Simulation summary

Formula & System & Functional & Remark & Result \\
\hline
BAs(001)–Nb$_3$Au$_2$ interface & - & r2SCAN with HSE06 band edges & this method failed its lab check & electron barrier 0.41 eV; hole barrier 1.35 eV \\
PdBi2 on Si(110) & - & r2SCAN with HSE06 band edges & this method failed its lab check & electron barrier 0.68 eV; hole barrier 0.43 eV \\
interface of NaNbO$_3$ with KTaO$_3$ grown on SrTiO$_3$(001) & - & a dielectric-dependent hybrid+SOC & this method failed a lab check: barrier for electrons & electron barrier from the first layer into the second 0.275 eV \\
MgIn on ZnO(000-1) & - & r²SCAN & - & interface energy -3.68 J/m² \\
Bi in place of Si at the interface of C54-TiSi2(111) on Si(001) & 1.12×10¹⁴ per cm² & HSE & an idealized interface; the same calculation in r2SCAN failed its lab check & electron barrier 0.48 eV; hole barrier 0.67 eV \\
Be on amorphous HfSiO4 & - & r²SCAN & a learned potential made the glass & work function of the parted electrode 4.255 eV; unrelaxed work of separation 1.970 J/m² \\
interface of CaSnO$_3$ with SrHf$_{0.5}$Ti$_{0.5}$O$_3$ grown on SrHf$_{0.5}$Ti$_{0.5}$O$_3$(001) & - & a dielectric-dependent hybrid+SOC & this method failed a lab check: barrier for electrons & electron barrier from the first layer into the second 0.461 eV \\
B in place of Si at the interface of PtSi(001) on Si(001) & 0.84×10¹⁴ per cm² & HSE & another sort of site lies lower; an idealized interface; the same calculation in r2SCAN failed its lab check & segregation energy (from the interior of Si) -0.83 eV; segregation energy (from the interior of PtSi) -1.04 eV; partition energy (inside PtSi less inside Si) 0.21 eV; shift of the electron barrier (doped less clean) 0.04 eV \\